Computed values

compound & symmetry & system & functional & remark & result \\
\hline
B11 TiAg & P4/nmm & -0.8% uniaxial strain along [110] & HSE06 & - & calculated band gap 0.00 eV \\
BaPd2O3 & Cmmm & cell parameters taken from BaCu2O3 & PBEsol & - & DOS within ~0.2 eV of E_F 0.781 states/eV per atom \\
La2CuSn6 & Amm2 & under biaxial strain of +3% in the (001) plane & r2SCAN & - & DOS within ~0.2 eV of E_F 0.303 states/eV per atom; strain energy per atom 17.17 meV/atom; mean in-plane stress (negative in compression) 3.292 GPa \\
WCoNi6 & Fmmm & - & PET-OMat-S (machine-learned potential) & - & heat of formation -0.02 eV per atom \\
HfTiCSi & Pm & +1% biaxial strain in the (100) plane & PET-OMAD-S (machine-learned potential) & - & average volume per atom 14.0 A^3/atom \\
CdCu2I4 & I-42m & - & MS0 & - & electron effective mass 0.26 mₑ \\
Sr2PdH4 & I4/mmm & - & LDA & doubtful: it includes the strain energy of another functional's geometry & heat of formation -0.64 eV per atom \\
Y2S2Te & P-3m1 & - & r2SCAN & - & bulk modulus 66 GPa \\
cobalt mononitride & F-43m & under biaxial strain of +2% in the (110) plane & CHGNet 0.3.0 (machine-learned potential) & - & average volume per atom 9.6 A^3/atom \\
Sr3Sc4O9 & R3 & cell parameters taken from Sr3Lu4O9 & r2SCAN & - & electron effective mass 0.70 mₑ \\
BAl5N5Sb & P3m1 & - & r²SCAN+rVV10 & - & average volume per atom 12.5 A^3/atom \\
AlB4N3As2 & R3m & - & GFN1-xTB (tight binding) & - & bulk modulus 185 GPa \\
VCo6Ge & P4/mmm & -1.5% biaxial strain in the (001) plane & PBEsol & - & average volume per atom 10.6 A^3/atom \\
W5Al2C3 & R-3m & - & r2SCAN & - & D_calc 13.13 g/cm^3; average nearest-neighbour interatomic distance 2.254 Å; lattice constant a 3.018 Å; c-axis length 48.53 Å; average W-site bond length (first coordination sphere) 2.139 Å \\
SrS & Pm-3m & at 1.5 GPa & HSE06 & - & electron effective mass 0.35 mₑ \\
Hf3Cr2In3 & Immm & - & HSE03 & not the ground state & calculated band gap 0.00 eV \\